Simulation summary

HgHCO3 (P-1) by HSE06+D3 -> calculated least direct gap 4.81 eV, density 5.20 g/cm³, energy above competing phases -25 meV/atom
In2TeSe (P-6m2) by HSE06 hybrid DFT -> calculated least direct gap 0.70 eV
ZnInGaTe4 (I-4) by HSE06 hybrid DFT -> calculated least direct gap 1.87 eV
wadeite-type K₂TiSi₃O₉ by HSE06 hybrid DFT -> calculated least direct gap 5.20 eV, density 2.95 g/cm³, energy above competing phases -21 meV/atom
LiCuS (Cmcm) by HSE06 hybrid DFT -> calculated least direct gap 2.87 eV
monoclinic Rb₂NbVO₆ (C2/m) by HSE06 hybrid DFT -> calculated least direct gap 4.68 eV
trigonal Lu₃SCl₇ (P3m1) by HSE06+D3 -> calculated least direct gap 4.91 eV, density 4.52 g/cm³, energy above competing phases 42 meV/atom
GeTe (P63mc) by optB86b-vdW -> calculated least direct gap 0.85 eV